Calculations on an In atom (bonded to 5 O and 1 H; to 6 O without the defect; 1.97 Å from the defect) at an O vacancy holding one H (charge -1; as H on metal; the missing O was bonded to 4 In; nearest metals In at 2.0 Å, In at 2.2 Å, In at 2.3 Å, In at 2.4 Å and Zn at 3.3 Å) in a-In-Zn-O (cation ratio In:Zn = 5:1) with r2SCAN meta-GGA (remark: such values missed their lab check, which had only other elements; a learned potential made the glass; it may ionize in a larger cell; metals trap two of the electrons, and in HSE06 such forms are almost never as stable as charge +1) yield a ¹¹⁵In nuclear quadrupole coupling constant (C_Q) of -107 MHz and an EFG tensor asymmetry of 0.74.